Formula, Space group, System, Functional, Result
GaAl2P2As (11-20), "P3m1, trigonal", d_slab = 7.8 Å, PBEsol, mean nearest-neighbor separation 2.351 Å; distance between the top and bottom atomic planes of the slab 6.559 Å; minimum nearest-neighbour distance 2.322 Å
NbSSe, "P63mc, hexagonal", "nanosheet, 2L", PBE+D3(BJ), mean nearest-neighbor separation 2.511 Å; thickness excluding van der Waals radii 9.416 Å; mean layer spacing 6.170 Å
ZnMg3O4 (100), "I4/mmm, tetragonal", d_slab = 4.3 Å, PBE, mean nearest-neighbor separation 2.121 Å; distance between the top and bottom atomic planes of the slab 2.332 Å; minimum nearest-neighbour distance 2.115 Å
TiSiO4 (titanium orthosilicate), "Cmmm, orthorhombic", "(010)-oriented surface, d_slab = 9.4 Å", r2SCAN, mean nearest-neighbor separation 1.817 Å; distance between the top and bottom atomic planes of the slab 8.615 Å; minimum nearest-neighbour distance 1.707 Å
PdPt5Si3 (100), "C2, monoclinic", d_slab = 18.4 Å, PBE, mean nearest-neighbor separation 2.451 Å; distance between the top and bottom atomic planes of the slab 16.36 Å; minimum nearest-neighbour distance 2.397 Å
Al3PN2 (110), "Cmc21, orthorhombic", d_slab = 5.0 Å, PBE, mean nearest-neighbor separation 1.938 Å; distance between the top and bottom atomic planes of the slab 4.642 Å; minimum nearest-neighbour distance 1.823 Å
monoclinic zirconium oxide (001), "P21/c, monoclinic", d_slab = 10.4 Å, PBEsol, mean nearest-neighbor separation 2.016 Å; distance between the top and bottom atomic planes of the slab 9.958 Å; minimum nearest-neighbour distance 1.964 Å
beta-GaAlO3, C2/m, "(100) surface, 17.7 Å film", PBE, mean nearest-neighbor separation 1.864 Å; distance between the top and bottom atomic planes of the slab 15.87 Å; minimum nearest-neighbour distance 1.824 Å
Pd2CaP2 (100), "I4/mmm, tetragonal", d_slab = 4.1 Å, PBEsol, mean nearest-neighbor separation 2.384 Å; distance between the top and bottom atomic planes of the slab 2.207 Å; minimum nearest-neighbour distance 2.232 Å
4H-elemental silver (0001), -, d_slab = 7.2 Å, PBE, mean nearest-neighbor separation 2.917 Å; distance between the top and bottom atomic planes of the slab 4.779 Å; minimum nearest-neighbour distance 2.917 Å
Al4Ni3 (110), "C2/m, monoclinic", d_slab = 10.8 Å, PBEsol, mean nearest-neighbor separation 2.362 Å; distance between the top and bottom atomic planes of the slab 9.194 Å; minimum nearest-neighbour distance 2.312 Å
MnCrTe2 (10-10), "P-3m1, trigonal", d_slab = 10.6 Å, PBEsol, mean nearest-neighbor separation 2.747 Å; distance between the top and bottom atomic planes of the slab 9.510 Å; minimum nearest-neighbour distance 2.731 Å